At the DD-RSH-CAM level, AlB₂N₂P (I4̄m2) (ε_[001] = +1.5%, uniaxial) shows a computed direct gap Eg,dir of 2.419 eV.
At the DFT-PBEsol level, Mg₃Hg₂ZnSe₆ (P3m1) shows a computed direct gap Eg,dir of 0.153 eV.
According to rev-vdW-DF2, inverse spinel cadmium stannate (Imma) (remark: doubtful: the gap is so narrow that the bands may be crossed or inverted) has a computed direct gap Eg,dir of 0.103 eV.
At the r²SCAN0 level, SnGe₂Si₅ (P4̄2m) shows a computed direct gap Eg,dir of 1.419 eV.
According to DFT-r2SCAN, SrZrSi2O7 (C2) (on the lattice of SrZrGe2O7) has a computed direct gap Eg,dir of 4.920 eV.
At the r²SCAN50 level, Ba₂Ag₅LaSe₅S (Cm) (under biaxial strain of +1% in the (010) plane) shows a computed direct gap Eg,dir of 4.545 eV.
At the r²SCAN+rVV10 level, GaAlN₂ (R3m) (under biaxial strain of +1% in the (101̄0) plane) shows a computed direct gap Eg,dir of 2.857 eV.
At the DD-r²SCANH level, Ga5P4As (I-4m2) shows a computed direct gap Eg,dir of 2.270 eV. When GaP0.8As0.2 (alloy, F-43m) is measured, the smallest direct gap is 2.44 eV (polycrystal, 1e+17 carriers per cm³, 300 K, electroreflectance).
According to DFT-HSE06, InGa₃AlAs₂Sb₃ (Cm) (at 4.5 gigapascals) has a computed direct gap Eg,dir of 1.274 eV.
According to HISS+SOC, TeI3 (Cm) has a computed direct gap Eg,dir of 1.733 eV.
According to DFT-HSE06, Ga6P5As (P-4m2) has a computed direct gap Eg,dir of 2.217 eV.
According to DFT (LDA), rutile GeO2 (P42/mnm) (+5.4% shear strain between [001] and [100]) has a computed direct gap Eg,dir of 1.720 eV. Experimentally, unstrained GeO2 (rutile, P42/mnm) has a band gap of 4.68 eV.
According to HSE06@PBE, NaNCO (R3m) (at 10 GPa) has a computed direct gap Eg,dir of 6.391 eV.
According to DD-r²SCANH, Cu₂SbNS₈ (C2) has a computed direct gap Eg,dir of 1.811 eV.
At the DFT-PBEsol level, Y2S2Te (Immm) shows a computed direct gap Eg,dir of 2.001 eV.
According to DD-RSH-CAM, LT-zirconium molybdate has a computed direct gap Eg,dir of 6.578 eV.